DFT results

Within r2SCAN+rVV10, Rb3Ce2ScS6 (C2/m) is found to have a per-atom electron population of the occupied S(3p) states of 4.9 and a centre of gravity of the occupied S 3p states with respect to the top of the valence band of -3.21 eV.
Within r²SCAN, Rh6SnSb (Fm-3m) is found to have a per-atom electron population of the occupied Rh(4d) states of 8.3, a normalized first moment of the occupied Rh 4d projected density of states about EF of -2.43 eV, a per-atom electron population of the occupied Sn(5s) states of 1.3, a normalized first moment of the occupied Sn 5s projected density of states about EF of -8.41 eV, a per-atom electron population of the occupied Sn(5p) states of 2.6 and a normalized first moment of the occupied Sn 5p projected density of states about EF of -4.19 eV.
Within r2SCAN+rVV10, Fr2NaYbCl6 (Fm-3m) is found to have a per-atom electron population of the occupied Yb(5d) states of 2.0, a per-atom electron population of the occupied Yb(4f) states of 13.1, a centre of gravity of the occupied Yb 4f states with respect to the top of the valence band of -1.41 eV, a per-atom electron population of the occupied Cl(3p) states of 5.6 and a centre of gravity of the occupied Cl 3p states with respect to the top of the valence band of -1.05 eV.
Within r²SCAN, skutterudite Co2Ge3Te3 is found to have a bulk-to-shear modulus ratio of 1.33, a longitudinal elastic wave velocity (vl) of 5.05 km/s, a S-wave velocity VS of 3.10 km/s, an average acoustic velocity of 3.42 km/s, a characteristic Debye temperature Θ of 371 K and a κL,min of 0.83 W/(m K).
La2ZnGe3 (Fmmm) was studied in r²SCAN, where its DOS at the Fermi level equals 0.38 per eV per atom.
Within r2SCAN + spin-orbit coupling, TaSb3O8 (Pc) is found to have a spin-orbit-induced spin splitting in the valence band of 2 meV, a conduction-band spin splitting of 0.00 meV and a SOC-induced spin-splitting parameter α (conduction band) of 0.08 eV Å.
(S8)3(AsI3) (R3m) was studied in r2SCAN + spin-orbit coupling, where its spin-orbit-induced spin splitting in the valence band equals 0.00 meV and its conduction-band spin splitting equals 0.00 meV.
MnNi5 (Cm) was studied in r²SCAN, where its Bader partial charge averaged over Mn sites equals 0.61 e and its Bader partial charge averaged over Ni sites equals -0.12 e.
Fr2Rh3S4 (Fmmm) was studied in r2SCAN+rVV10, where its mh* along b equals 1.5 m0, its effective hole mass parallel to a equals 1.8 m0 and its mh* (∥ c) equals 23 m0.
Within r2SCAN+U, CaMn(PO4)2 (C2/m) is found to have a mean-field critical temperature of 17 K, a Weiss temperature θW of -18 K, a magnon energy bandwidth of 3.1 meV and a maximum magnon velocity v_max of 2.3 km/s.
Sr2RhRuO6 (R-3) was studied in r²SCAN, where its shear modulus μ equals 65.8 GPa, its Young's modulus equals 176 GPa, its Poisson ratio equals 0.34, its mass per unit volume equals 6.50 g cm⁻³, its incompressibility K equals 179 GPa and its universal anisotropy equals 0.11.
Within r2SCAN+U, RaMn2Am2O7 (I4/mmm) is found to have a Fermi-level DOS including spin-orbit effects of 0.32 per eV per atom.